DFT results

A free-standing 0.68 nm thick (110) film of Ir (space group Fm-3m) (5 atomic layers, 300 K, current along [001]) was studied in r²SCAN (remark: not checked against measurements; magnetic here, unlike the bulk, perhaps spuriously; functionals differ widely on its moments), where its ballistic conductance per width G/W at -0.2 eV relative to the Fermi level equals 12.0 G₀/nm, its ballistic conductance per width G/W at -0.1 eV relative to the Fermi level equals 11.7 G₀/nm, its ballistic conductance per width G/W at +0.1 eV relative to the Fermi level equals 12.4 G₀/nm and its ballistic conductance per width G/W at +0.2 eV relative to the Fermi level equals 13.6 G₀/nm. An unsupported (111) film with a thickness of 0.51 nm, made of cobalt disilicide (space group Fm-3m) (atomic layers: 5, termination: Si on both faces, as-cut spacing to next Si layer: 1.53 Å, temperature: 300 K, transport direction: [1-21]) was studied in RPBE on rescaled r2SCAN geometries (remark: not checked against measurements), where its ballistic conductance per width G/W at -0.2 eV relative to the Fermi level equals 6.17 G₀/nm, its ballistic conductance per width G/W at -0.1 eV relative to the Fermi level equals 5.89 G₀/nm, its ballistic conductance per width G/W at +0.1 eV relative to the Fermi level equals 5.59 G₀/nm and its ballistic conductance per width G/W at +0.2 eV relative to the Fermi level equals 5.53 G₀/nm.